Calculations on MgAg6Zn2 in C2/c with r2SCAN yield a states at the Fermi level per eV per atom of its element (Ag 4d) of 0.035 and a states at the Fermi level per eV per atom of its element (Zn 3d) of 0.004.
With r2SCAN, we obtain for Ag7Te in Fm-3m a colour CIELAB (L*) of 88, a colour CIELAB (a*) of 1, a colour CIELAB (b*) of 11 and a colour CIELAB (C*) of 11.
Calculations on Hf3ZrC4 in Pm-3m with r2SCAN yield a shear modulus of 189 GPa, a Young's modulus of 449 GPa, a Poisson ratio of 0.19, a density of 11.1 g/cm³, a hydrostatic bulk modulus of 242 GPa and a universal anisotropy index of 0.01.
Calculations on Mg4CuGa in I422 with r2SCAN (remark: metallic, and in good metals electrons carry most of the heat) yield an electronic thermal conductivity by Wiedemann Franz at 300 K of 78 W/(m K), a bulk over shear modulus of 2.77, a longitudinal sound speed of 4.99 km/s, a transverse sound speed of 2.46 km/s, a mean sound speed of 2.77 km/s, a Debye temperature of 309 K and a minimum lattice thermal conductivity of 0.78 W/(m K).